Calculated properties

| formula | symmetry | case | functional | remark | result |
|---|---|---|---|---|---|
| gas-phase dissociative electron attachment e⁻ + MgCl(OSiMe3) → MgCl + OSiMe3⁻ | - | - | ωB97M-V//ωB97X-D3(BJ) | not checked against measurements | 0 K thermochemical threshold energy 2.06 eV |
| monoclinic HfO2 | P2_1/c, monoclinic | cerium-on-hafnium substitution | r²SCAN | - | Bader charge of the Ce atom in charge state 0 2.41 e; Bader charge of the Ce atom in charge state -1 2.11 e |
| the gas-phase dissociative electron attachment e⁻ + SiH2=NH → SiH2 + NH⁻ | - | parent molecule: silanimine | CCSD(T)//ωB97X-D3(BJ) | not checked against measurements | 0 K thermochemical threshold energy 4.32 eV |
| gas-phase oxidative-addition pathway from IrH(CO)3 + HCl to IrH2Cl(CO)3 | - | - | r²SCAN-D4//ωB97X-D3(BJ) | the same calculation in ωB97M-V missed its lab check on transition metals' reaction enthalpies | enthalpy change from reactants to products at 298 K -83.7 kJ/mol |
| NEt3 adsorbed on bare α-MoO3(010) | - | molecular adsorbate, areal density 0.77 nm⁻² | HSE06-D3//r²SCAN+rVV10 | the program warned about an electronic state; the gap nearly closes, so it's sensitive to the cell and method | adsorption energy (negative if bound) -0.43 eV |
| hexagonal Ru | P6_3/mmc, hexagonal | randomly placed Al atoms on Ru sites, 12.0 for every 100 atomic sites of the perfect crystal | r²SCAN on PBEsol geometries | - | density of states at the Fermi level 0.81 states/(eV atom) |
| CH3-terminated α-cristobalite SiO2(101) (4.9 Si-CH3/nm²) | - | reacted N2O (turned into CH3N2O (with CH3 from the slab, on Si)), adsorbed at an areal density of 0.61/nm² | r²SCAN on r²SCAN+rVV10 geometries | other products may be lower | vacuum-level shift upon adsorption (vs. the adsorbate-free surface) -0.10 eV |
| clean Mo(110) | - | reaction C5H7N2* + H2 → IMe + H* at a full inhibitor layer of 1,3-dimethylimidazol-2-ylidene (bound by IMe → C5H7N2* + ½ H2; 2.6 per nm²), simulation cell cross-section 1.54 nm² | RPBE//r²SCAN+rVV10 | r2SCAN+rVV10 missed its lab check on layers' densities and losses; a lower path may exist; the saddle may be that of another motion | activation energy Ea referenced to the adsorbed state 0.99 eV; transition-state energy relative to the separated reactants 1.02 eV; largest barrier from a minimum on the path itself 1.36 eV |
| HfCl4 on OH/H-terminated Ge(100)-(2×1), one of each per dimer, with the OH groups all on one side of the dimer row | - | molecular adsorbate, areal density 0.78 nm⁻² | RPA@PBEsol//r²SCAN+rVV10 | not checked against measurements; at best metastable, as a reacted form is lower in r2SCAN+rVV10 | adsorption energy (negative if bound) -1.58 eV |
| (Ga, Ta) co-doped anatase TiO2 (1 Ga_Ti + 1 Ta_Ti in 8 f.u.) | - | lowest-energy arrangement identified, zero stress, space group P-42m, ideal anatase setting with a ≤ b, monodomain, clamped (constant-strain) response at 0 K | LDA | the same calculation in r2SCAN+rVV10 missed its lab check | b-axis relative permittivity between −1 and +1 MV/cm 42.7; induced dielectric polarization P_ind (E ∥ b, 1 MV/cm) 3.69 μC/cm²; stored energy density at 1 MV/cm along the b axis 1.84 J/cm³ |
| reaction of CuCl with Si2Cl6 to form Cu(SiCl3) and SiCl4 in the gas phase | - | - | ωB97X-D3(BJ) | - | d(Cu-Cl) for the reacting bond of reactant 1 2.08 Å; Mayer bond order (MBO) of the reactive Cu–Cl bond in the first reactant 0.94; Cu partial charge in the first reactant (Hirshfeld scheme) 0.42 e; d(Si–Si) of the reacting bond in the second reactant 2.31 Å; order of the reacting silicon-silicon bond in the second reactant from Mayer analysis 0.90; net atomic charge of the reacting Si in reactant 2 by Hirshfeld partitioning 0.24 e |
| pair of neutral Li and Pb atoms in vacuum | - | lowest electronic state found, relative to the separated-atom limit | scalar-relativistic CCSD(T) | not checked against measurements; lacks spin-orbit coupling, which matters here | pair potential V(r) at r = 1.3 Å 13.07 eV; pair potential V(r) at r = 1.4 Å 9.060 eV; pair potential V(r) at r = 1.5 Å 6.241 eV; pair potential V(r) at r = 1.6 Å 4.048 eV; pair potential V(r) at r = 1.8 Å 1.250 eV; pair potential V(r) at r = 2 Å -0.233 eV |
| amorphous Al2O3 layer between (001)-oriented TaN electrodes with an additional 4.8 oxygen atoms per square nanometre | - | interstitial O (3.3 Å into the electrode from the electrode's outer plane; nearest its centre are O at 0.0 Å, Ta at 2.0 Å and Ta at 2.0 Å) in a stack | PBEsol on r²SCAN geometries | atoms' shifts narrowly missed their lab check; one small model of the interface; the stack has a lower, rebuilt form; includes a wider rearrangement of the stack | defect-induced N 1s core-level binding-energy shift without final-state effects, for an individual atom 3.6 Å from the defect centre 0.10 eV |
| clean GaN:Sc (10-10) (one Sc on the closest like outermost-layer site not bonded to the site of interest) | - | reaction NH3(g) → NH2* + H* (dissociative adsorption; NH2 goes to the Ga atom and H to the N atom) at two bonded surface atoms (bare Ga and bare N), periodic surface cell, 1.32 nm² | transition-state theory on rev-vdW-DF2//r²SCAN+rVV10 | r2SCAN+rVV10 missed its lab check on barriers | log10 of the gas-surface reaction rate in s⁻¹ per free site at a reactant gas pressure of 1 Torr and 1100 °C 4.7 |
| gaseous Ru(dmpd)2 | - | dmpd: 2,4-dimethylpentadienyl | PBE0-D3(BJ) | - | dipole moment 1.92 D; HOMO level -5.81 eV; theoretical HOMO–LUMO gap 5.53 eV; ZPE correction to the electronic energy 847.9 kJ/mol; standard molar entropy at 298 K 517 J/(mol K); strongest IR band position (harmonic) 3043 cm⁻¹ |
| amorphous In-Ga-Zn oxide (In:Ga:Zn = 5:1:6) | - | Ga atom (neighbours O at 1.81, 1.82 and 1.84 Å; H at 1.67 Å; nearest metal In at 3.12 Å; 1.66 Å from the defect) at an O vacancy holding two H (charge +2; as one H on metal and a hydroxyl; the missing O was bonded to 2 In and 1 Ga; nearest metals Ga at 1.7 Å, In at 2.1 Å, Zn at 3.2 Å, In at 3.3 Å and Zn at 3.4 Å) | r²SCAN | such values missed their lab check; a learned potential made the glass | C_Q(⁷¹Ga) 16.6 MHz; asymmetry parameter η of the electric field gradient tensor 0.63 |
| dissociative electron attachment to gas-phase GaCl2(OH2) yielding Cl⁻ and GaCl(OH2) | - | - | r²SCAN-D4//ωB97X-D3(BJ) | not checked against measurements | 0 K thermochemical threshold energy -1.02 eV |
| R3m-phase InGaZnO4 doped on the In site at Hf/(Hf + In) = 25 at.% (3.1×10²¹ Hf atoms/cm³) | - | periodically doped crystal, Ga and Zn segregated by layer, neutral dopants, cell held at the pristine r2SCAN size and shape, no spin-orbit interaction | LAK on r²SCAN geometries | the same calculation in HSE06 missed its lab check | ΔEBM (pristine host, rigid-band model, equal electron density) 1.960 eV; electron optical mass (pristine host, rigid-band model, same carrier concentration) 0.646 m₀; unscreened plasmon energy of the undoped host at matched electron density in the rigid-band approximation (RBA) 2.56 eV |
| cubic Cd1 Te1 | F-43m, cubic | F on Te's site at the coherent twin boundary on (111), rotation-type twin, total supercell charge +1 | r²SCAN | - | Bader charge of F at the site nearest the fault plane -0.79 e; nearest-neighbour distance of F at the site closest to the fault plane 2.211 Å; QTAIM charge of F at a site remote from the fault -0.79 e; dNN(F) far from the fault 2.21 Å |
| the aqueous cleavage of the Si-O bond of Si(OH)3-OSiH3 (a cluster model of SiO2) by OH⁻ | - | 1 further explicit water, etchant at 1 mol/L, associative path | r²SCAN-D4/SMD//B3LYP-D4 | this method missed its lab check; with so few waters the separated reactants lie too high, so the etchant seems too reactive | largest free energy barrier at 25 °C measured from the reactants or any preceding minimum 49.4 kJ/mol; log10 of the Eyring rate constant per bond (s⁻¹) at 25 °C and 1 M etchant 4.1 |
| orthorhombic Ba3 Bi4 Li4 | Immm, orthorhombic | relaxed using the r2SCAN functional, a the shortest axis and c the longest | LAK + Boltzmann transport with a constant mean free path | not checked against measurements; without dispersion, so weakly bound layers or chains may lie too far apart | transverse Lorentz-force magnetoresistance Δρ/ρ (mean over three axes, B × MFP = 100 T nm) 5.2 %; transverse Lorentz-force magnetoresistance Δρ/ρ (mean over three axes, B × MFP = 1000 T nm) 160 %; longitudinal orbital MR ratio [ρ(B) − ρ(0)]/ρ(0) at Bℓ = 100 T nm, three-axis mean 1.4 %; longitudinal orbital MR ratio [ρ(B) − ρ(0)]/ρ(0) at Bℓ = 1000 T nm, three-axis mean 12 % |
| orthorhombic B2 Li2 Rh3 | Pbam, orthorhombic | after r2SCAN structural relaxation, unit cell with c < a < b | GGA-PBEsol | - | ballistic-limit conductance per cross-sectional area, current crossing the (001) plane 0.389 ×10¹⁵ S/m²; ballistic-limit conductance per cross-sectional area, current crossing the (100) plane 0.326 ×10¹⁵ S/m²; ballistic-limit conductance per cross-sectional area, current crossing the (010) plane 0.288 ×10¹⁵ S/m²; ballistic-limit conductance per cross-sectional area, current crossing the (110) plane 0.312 ×10¹⁵ S/m²; ballistic-limit conductance per cross-sectional area, current crossing the (101) plane 0.369 ×10¹⁵ S/m²; ballistic-limit conductance per cross-sectional area, current crossing the (011) plane 0.376 ×10¹⁵ S/m² |
| amorphous In-Ga-Zn-O (In:Ga:Zn = 2:1:1) | - | O atom (bonded to 1 Ga and 2 Zn; 2.87 Å from the defect) at an O vacancy holding one H (charge -1; as H on metal; the missing O was bonded to 3 In and 1 Zn; nearest metals Zn at 1.9 Å, In at 2.2 Å, In at 2.2 Å, In at 2.8 Å and Zn at 3.5 Å) | r²SCAN | not checked against measurements; a learned potential made the glass; it may ionize in a larger cell; metals trap two of the electrons, and in HSE06 such forms are almost never as stable as charge +1; without the cell's charged background, about 0.2 eV higher per unit of positive charge; with the core hole its sign may differ | initial-state O 1s core-level binding energy shift relative to the O average in the defect-free film -0.23 eV; change in the atom's initial-state O 1s binding energy on introducing the defect 0.00 eV |
| Si0.5Ge0.5(100)-(2×1):F (one F per dimer atom) | - | etch step (*Ge)(*GeF)(*Si)SiF + HF(g) → (*Ge)(*GeF)SiF2 + *SiH (HF breaking the Si-Si back bond), central Si, starting bonds to F/Si/Ge/Ge = 1.59/2.35/2.39/2.47 Å, dissociation of the 2.35 Å bond, 1.22 nm² per cell | HSE06-D3(BJ)//r²SCAN+rVV10 | not checked against measurements; one random arrangement of the alloy | energy of adsorption before reaction (negative = favourable) -0.47 eV; E_rxn (product minus isolated reactants) -0.68 eV |